DFT results

a-ZnO-MgO-In2O3-Ga2O3 (molar ratio 53.9:33.7:6.7:5.6)
functional: r²SCAN+rVV10
remark: a learned potential made the glass
material density: 4.987 g/cm³
Young's modulus: 106 GPa
mean cation coordination number: 4.41
average bond length: 2.004 Å
per-atom formation energy: -1.99 eV atom⁻¹

a-Si0.35C0.11N0.33H0.21 (density 2.658 g/cm³)
functional: DFT-r2SCAN
remark: a learned potential made the glass
static dielectric constant ε0: 8.12

a-ZnO-In2O3-Ga2O3-SiO2 (molar ratio 49:21.1:15:15)
functional: r²SCAN with HSE06's shift
remark: a learned potential made the glass
n(633 nm): 1.955

a-Se53As47
functional: r²SCAN with HSE06's shift
remark: a learned potential made the glass; this method failed a lab check: Tauc gap, between like materials
calculated Tauc gap: 1.51 eV

amorphous Si61Ba25Al14 oxynitride with 36% N
functional: r²SCAN with HSE06's shift
remark: a learned potential made the glass
calculated Tauc gap: 4.77 eV
n(633 nm): 1.767

a-Se55Ga27Ge18
functional: r²SCAN+rVV10
remark: a learned potential made the glass
material density: 4.790 g/cm³
Young's modulus: 33.7 GPa
mean coordination: 3.15
average bond length: 2.485 Å
per-atom formation energy: -0.422 eV atom⁻¹

a-SiO2-Al2O3-Na2O (molar ratio 74.2:19.5:6.3)
functional: DFT-r2SCAN
remark: a learned potential made the glass
static dielectric constant ε0: 5.45

a-Hf0.58Si0.3Sr0.12O0.88N0.67
functional: r²SCAN with HSE06's shift
remark: a learned potential made the glass
calculated Tauc gap: 3.64 eV
n(633 nm): 2.176

a-ZnO-SiO2-WO3-SnO2 (molar ratio 66:17:11:6)
functional: r²SCAN with HSE06's shift
remark: a learned potential made the glass
calculated Tauc gap: 3.87 eV
n(633 nm): 1.906

amorphous Ge48As5Te47
functional: r²SCAN+rVV10
remark: a learned potential made the glass
material density: 5.467 g/cm³
Young's modulus: 30.2 GPa
mean coordination: 3.04
average bond length: 2.681 Å
per-atom formation energy: 0.0753 eV atom⁻¹

a-Si0.45Al0.38Ba0.17O1.11N0.35
functional: r²SCAN with HSE06's shift
remark: a learned potential made the glass
calculated Tauc gap: 5.17 eV
n(633 nm): 1.717

a-Te43.1Ge15Si15Sb14Se12.9
functional: DFT-HSE06
remark: a learned potential made the glass
calculated Eg excluding tail states: 1.56 eV

amorphous Al33Si24Zr22B21 oxynitride with 45% N
functional: r²SCAN+rVV10
remark: a learned potential made the glass
material density: 3.492 g/cm³
Young's modulus: 139 GPa
mean cation coordination number: 4.32
average bond length: 1.850 Å
per-atom formation energy: -2.20 eV atom⁻¹

amorphous Ti oxide
functional: DFT-r2SCAN
remark: a learned potential made the glass
static dielectric constant ε0: 33.7

a-HfO2-SiO2-SrO (molar ratio 67:25:8)
functional: DFT-r2SCAN
remark: a learned potential made the glass
static dielectric constant ε0: 13.9

a-In0.65Zn0.27Ga0.08O1.365
functional: DFT-r2SCAN
remark: a learned potential made the glass
static dielectric constant ε0: 16.6

a-Ge44Se31As16In9
functional: DFT-r2SCAN
remark: a learned potential made the glass
static dielectric constant ε0: 21.9

amorphous ZrO2/Al2O3-doped Y2O3 (9.5 mol% ZrO2 and 4.8 mol% Al2O3)
functional: r²SCAN+rVV10
remark: a learned potential made the glass
material density: 5.047 g/cm³
Young's modulus: 117 GPa
mean cation coordination number: 6.00
average bond length: 2.260 Å
per-atom formation energy: -3.79 eV atom⁻¹

a-In0.65Ga0.35O1.5
functional: r²SCAN with HSE06's shift
remark: a learned potential made the glass
n(633 nm): 2.060

amorphous Al2O3-doped HfO2 (2.6 mol% Al2O3)
functional: DFT-r2SCAN
remark: a learned potential made the glass
static dielectric constant ε0: 17.6

a-HfO2-Sc2O3 (molar ratio 72.6:27.4)
functional: DFT-r2SCAN
remark: a learned potential made the glass
static dielectric constant ε0: 20.1

a-Ge30Sb20Te50
functional: r²SCAN+rVV10
remark: a learned potential made the glass
material density: 5.731 g/cm³
Young's modulus: 27.5 GPa
mean coordination: 2.91
average bond length: 2.786 Å
per-atom formation energy: 0.0485 eV atom⁻¹

a-B2O3-Al2O3-GeO2-SiO2 (molar ratio 45.5:19.8:19.8:14.9)
functional: DFT-r2SCAN
remark: a learned potential made the glass
static dielectric constant ε0: 4.65

a-SnO2-Ga2O3-HfO2 (molar ratio 76.9:9.9:13.2)
functional: r²SCAN with HSE06's shift
remark: a learned potential made the glass
calculated Tauc gap: 2.66 eV
n(633 nm): 2.062

a-Te79Ge21
functional: r²SCAN+rVV10
remark: a learned potential made the glass
material density: 5.487 g/cm³
Young's modulus: 20.0 GPa
mean coordination: 2.56
average bond length: 2.719 Å
per-atom formation energy: 0.0829 eV atom⁻¹

a-Te40Ge33Se27
functional: r²SCAN with HSE06's shift
remark: a learned potential made the glass; this method failed a lab check: Tauc gap, between like materials
calculated Tauc gap: 0.770 eV

a-Al2O3-Ta2O5-HfO2 (molar ratio 36.8:23.2:40)
functional: r²SCAN with HSE06's shift
remark: a learned potential made the glass
calculated Tauc gap: 4.96 eV
n(633 nm): 1.943

a-Ge49Te32In19
functional: r²SCAN+rVV10
remark: a learned potential made the glass
material density: 5.719 g/cm³
Young's modulus: 45.5 GPa
mean coordination: 3.57
average bond length: 2.700 Å
per-atom formation energy: -0.0196 eV atom⁻¹

amorphous Zr45Ni44P11
functional: DFT-r2SCAN
remark: a learned potential made the glass
material density: 7.259 g/cm³
mean coordination: 11.8
average bond length: 2.823 Å
per-atom formation energy: -0.548 eV atom⁻¹

a-TiO2-HfO2-Ta2O5 (molar ratio 71.9:24:4.2)
functional: r²SCAN with HSE06's shift
remark: a learned potential made the glass
calculated Tauc gap: 4.09 eV
n(633 nm): 2.314

a-In0.81Zn0.11Sn0.08O1.485
functional: DFT-r2SCAN
remark: a learned potential made the glass
static dielectric constant ε0: 16.6

a-Si0.64Al0.3Ti0.06O1.66N0.13
functional: DFT-r2SCAN
remark: a learned potential made the glass
ΔE_form: -2.804 eV atom⁻¹